Ba4Bi2O9 (P21/c) | r²SCAN | mass density: 7.08 g/cm3 | decomposition energy (negative if stable): 13 meV atom⁻¹ | cohesion energy: 4.67 eV per atom
Ir₂SrO₅ (C2/m) | r²SCAN (remark: the magnetic order is undecided) | largest atomic magnetic moment: 0.39 μB | Js: 0.06 T | abs(P(EF)): 5 % | energy advantage of parallel spin alignment over the best alternative arrangement: -8 meV per magnetic atom
TiNb2S4 (Pnnm) | PBEsol | E_form: -1.4 eV per atom
GaMnY (P4/nmm) | r²SCAN | G: 46 GPa | E: 114 GPa
Zr2TiO6 (Fddd) | r²SCAN | E_form: -3.5 eV per atom
Sc2Fe9Ga4Si2 (R-3m) | r²SCAN | calculated band gap Eg: 0.0 eV
InCrMoC (P6̄m2) | PBEsol | G: 87 GPa | E: 224 GPa
Al₃MnC₃ (R3m) | r²SCAN | bulk elastic modulus: 155 GPa
AlPt₄Sc (Pmn2₁) | r²SCAN | mass density: 15.22 g/cm3 | decomposition energy (negative if stable): 117 meV atom⁻¹ | cohesion energy: 6.07 eV per atom | N(EF): 0.34 per eV per atom
MnMoO(PO4) (C2/c) | r²SCAN | E_form: -2.1 eV per atom
LaTiTaN4 (Pbca) | r²SCAN | mass density: 8.04 g/cm3 | cohesion energy: 6.64 eV per atom
BiInO3 (Pbam), (122) surface | r²SCAN | surface energy: 0.9 J/m^2